Calculated properties

V6FeAu [Pm-3] by SevenNet-l3i5 (machine-learned potential) (remark: without LO-TO splitting) => top optical phonon 242 cm-1
PtAgCu3 [Cm] by EAM (force field) => bulk modulus 113 GPa
InGaP₂ [No. 156] by DFT-PBE => volume 23.6 Å³/atom
InGaO₃ [No. 140] by DFT-PBE => calculated band gap 0.41 eV; vs measured: InGaO3 (β-Ga2O3 type, C2/m): band gap = 3.3 eV (approximate)
RuIr₂NbO₈ [No. 44] by RPBE => density of states within about 0.4 eV of the Fermi level 0.409 states/eV per atom
InAl2P3 [Pmm2], -3.6% biaxial strain in the (010) plane, other dimensions held by GFN1-xTB (tight binding) => energy relative to the unstrained cell 32.58 meV/atom, mean in-plane stress, positive in tension -6.821 GPa
Zn₂Cd₂Se₃Te [No. 156] by TASK => hole mass (harmonic mean over directions) 0.346 m_e
Al₃NP₂ [No. 156], (0001) in-plane biaxial strain of +3%, no out-of-plane cell relaxation by B3LYP => calculated smallest direct gap 1.457 eV